Simulation summary

| Compound | Space group | Theory | Result |
|---|---|---|---|
| Ti₃NiSi₈ | No. 221 | vdW-DF-C09 | energy of formation -0.14 eV/atom |
| WMoS2Te2 | P-6m2 | rVV10 | volume 22.2 Å³/atom |